First-principles data

Calculations on a (110) film of Ti3WIr2 (approx. thickness: 9 Å, orientation: {110} (parent cubic basis), substitution: Co for outermost Ir) with HSE yield an E_vac − EF of 4.41 eV.

Calculations on the (001) surface of HfNi2Te3 (C2/m) (t_film = 21.3 Å) with GGA-PBEsol yield an E_vac − EF of 4.63 eV.

With r2SCAN+rVV10, we obtain for the (001) surface of Rh2Ni3 (Immm) (t_film = 6.4 Å) an E_vac − EF of 4.58 eV.

With LDA, we obtain for a (110) film of RuB2 (about 7 Å thick, with P for the outermost B) an E_vac − EF of 5.18 eV.

Calculations on the (11-20) surface of MgLaCu2Ga2 (P-3m1) (8.5 Å film) with GGA-PBEsol yield an E_vac − EF of 3.89 eV.

With BEEF-vdW, we obtain for the (110) surface of Zr4AgZn (P4/mmm) (t_film = 4.6 Å) an E_vac − EF of 4.10 eV.

With GGA-PBEsol, we obtain for the (10-10) surface of YRu2 (P63/mmc) (4.5 Å film) an E_vac − EF of 3.17 eV.

Calculations on the (010) surface of CeCoC2 (Cc) (t_film = 13.0 Å) with r2SCAN+rVV10 yield an E_vac − EF of 3.08 eV.

Calculations on the (10-10) surface of Ta4Nb5 (P-3m1) (t_film = 12.0 Å) with r²SCAN yield an E_vac − EF of 3.82 eV.

Calculations on the (0001) surface of Pt3Pd (P63/mmc) (4.6 Å film) with GGA-PBEsol yield an E_vac − EF of 5.62 eV.

With HSE, we obtain for the (001) surface of RhCo3Ni2Al6 (C2/m) (t_film = 6.1 Å) (remark: doubtful) an E_vac − EF of 4.75 eV.

With HSE, we obtain for the (100) surface of CaAu2Si2 (I4/mmm) (10.8 Å film) an E_vac − EF of 4.33 eV.

Calculations on the (100) surface of Au6Ag2Zn3 (C2/m) (t_film = 9.2 Å) with r2SCAN+SOC yield an E_vac − EF of 4.63 eV.

Calculations on the (110) surface of HfPdNi (I4mm) (t_film = 9.3 Å) with HSE yield an E_vac − EF of 4.11 eV.

With GGA-PBEsol, we obtain for the (001) surface of Rh2Pt3 (I4/mmm) (9.7 Å film) an E_vac − EF of 5.70 eV.

Calculations on the (010) surface of Y2PdAuAl4 (Amm2) (t_film = 6.5 Å) with GGA-PBEsol yield an E_vac − EF of 4.10 eV.